Calculated properties

1. NbAu$_{2}$ (I4/mmm), neutral Nb antisite on the Au site, niobium-rich, 27 atoms/cell: r2SCAN formation energy E$_{f}$ -0.10 eV
2. Cs$_{2}$KMoBr$_{3}$Cl$_{3}$ (Fmm2): DD-r2SCANH maximum site-projected spin moment 2.587 μ_B
3. Zr$_{4}$Ti$_{3}$N$_{7}$ (P$\bar{1}$), neutral Ti antisite on the Zr site (site 1 of 2), supercell size: 28 atoms, reference: pure elements: HSE06 (remark: doubtful: it includes the strain energy of another functional's geometry) formation energy E$_{f}$ 0.34 eV
4. ZrNbSnS$_{6}$ (P3m1): r2SCAN+D3(BJ) cell parameter a 3.571 Å, c lattice constant 17.59 Å
5. RbCdGeAs$_{2}$ (P$\bar{1}$), (110) surface plane, 12.5 Å thick layer: PBEsol electron affinity (EA) 2.87 eV
6. K2NiF4-type Ca2SiO4 (I4/mmm), V substituting for Si, 1 in 9: HSE06 cell parameter a 3.593 Å, c lattice constant 11.62 Å, mean dopant–neighbour distance over the 6 closest atoms 1.887 Å, atomic volume change ΔΩ/Ω$_{0}$ 1.472 %
7. YGaN$_{2}$ (P3$_{1}$21): r2SCAN ΔE$_{f}$ -1.17 eV atom⁻¹
8. Sc3Bi2Se (C2/m), neutral Bi vacancy (site 2 of 3), 36-atom cell: HSE06 density of states within about 0.4 eV of the Fermi energy 0.380 states/eV per atom